Computed values

formula	system	theory	remark	Bader charge on Hf [e]	sum of the Bader charges of the ligands [e]	outward displacement Δz of the hafnium atom [Å]	remaining surface coordination of the Hf atom, ligands excluded
Cl-terminated m-HfO2(-111) (9.2 Cl nm⁻²)	top Hf atom (originally bonded to 4 O and 3 Cl) carrying 4 acac (the surface has 4 Cl fewer), A = 1.31 nm² per surface cell	r2SCAN+rVV10	a state may be metastable; crowded by its periodic images; includes the strain of a crowded layer	2.79	-2.69	5.40	0.0